Simulation summary

P-421m BaSe3(100)/R-3m RbSmO2(0001) heterojunction by r2SCAN+rVV10 with HSE06 band edges (remark: 4f levels left out) => valence band offset of the film with respect to the substrate -0.946 eV, conduction band offset of the film with respect to the substrate -3.97 eV
P42/nmc Zn3P2(101)/P63/mmc YSF(0001) heterojunction by r2SCAN+rVV10 with HSE06 band edges => valence band offset of the film with respect to the substrate 2.13 eV, conduction band offset of the film with respect to the substrate -0.236 eV
I-42d AgInTe2(001)/Pm-3m BaSnO3(100) heterojunction by r2SCAN+rVV10 with HSE06 band edges => valence band offset of the film with respect to the substrate 2.35 eV, conduction band offset of the film with respect to the substrate 0.562 eV
P4/nmm NaMgAs(001) on Fd-3m Ge(110), fit 2 by r2SCAN+rVV10 with HSE06 band edges => valence band offset of the film with respect to the substrate -0.672 eV, conduction band offset of the film with respect to the substrate 0.413 eV
F-43m GaAs(110)/Pnma Ca2SiO4(100) heterojunction by r2SCAN+rVV10 with HSE06 band edges => valence band offset of the film with respect to the substrate 2.03 eV, conduction band offset of the film with respect to the substrate -2.60 eV
P42/nmc ZrO2(100)/P42/mnm NiF2(100) heterojunction by r2SCAN+rVV10 with HSE06 band edges => valence band offset of the film with respect to the substrate 0.387 eV, conduction band offset of the film with respect to the substrate 0.0908 eV
F-43m ZnS(110) on Pnma SrV2O6(101) by r2SCAN+rVV10 with HSE06 band edges => valence band offset of the film with respect to the substrate 2.41 eV, conduction band offset of the film with respect to the substrate 1.61 eV
Fm-3m MgS(100)/Pnma CaTiO3(001) heterojunction by r2SCAN+rVV10 with HSE06 band edges => valence band offset of the film with respect to the substrate 2.11 eV, conduction band offset of the film with respect to the substrate 2.02 eV